wurtzite gallium mononitride, F–vacancy complex (F_i–V_Ga), charge -1, spin 1/2, about C1 symmetry, nucleus: Ga with 4 N at 1.93 to 1.95 Å, 1.93 Å from the atom with the most spin / r²SCAN on HSE06 geometries (remark: the isotropic part lacks core polarization; in a test radical the isotropic part was over 25% off the all-electron value) / A_iso(⁶⁹Ga): -96.4 MHz / ⁶⁹Ga anisotropic hyperfine parameter b (A∥ = a + 2b): 3.14 MHz
β-gallium sesquioxide (C2/m), O–O complex (O_i–O_i), charge +1, spin 1/2, about C1 symmetry, nucleus: Ga with 6 O at 1.91 to 2.04 Å, 2.02 Å from the atom with the most spin / PBEsol on HSE06 geometries (remark: this charge is never the stable one; the isotropic part lacks core polarization) / A_iso(⁶⁹Ga): -44.5 MHz / ⁶⁹Ga anisotropic hyperfine parameter b (A∥ = a + 2b): 2.21 MHz